Computed values

Within r²SCAN, hexagonal YAlO3 in P63/mmc is found to have an effective mass of electrons of 0.41 mₑ.